Simulation summary

| Compound | Symmetry | System | Theory | Remark | Formation energy per atom [eV atom⁻¹] |
|---|---|---|---|---|---|
| LaRhP | P63/mmc | - | HSE | doubtful: it includes the strain energy of another functional's geometry | -1.45 |
| HfIr6Sn | Cmmm | Cmmm order | r²SCAN | - | -0.43 |